Computed values

| Crystal | Symmetry | Case | Functional | Result |
|---|---|---|---|---|
| In7GaPAs7 | P1 | - | r²SCAN | lattice constant a 4.254 Å; lattice constant b 7.370 Å; lattice constant c 14.62 Å |
| Sc$_2$NbPt$_9$ intermetallic | P4/mmm, tetragonal | Lu incorporated on the Sc sublattice (Lu$_{Sc}$), substituted fraction x = 1/4 | r²SCAN | density of states within about 0.4 eV of the Fermi level 0.384 states/eV per atom |